Simulation summary

We ran LAK on ordered LiTa0.5Nb0.5O3 (Pmm2) (remark: doubtful) and found that its harmonic average of the effective mass of holes over crystal directions is 1.583 m₀. When PbSnAs2 (R3m) is calculated with r2SCAN, the harmonic average of the effective mass of holes over crystal directions is 0.389 m₀.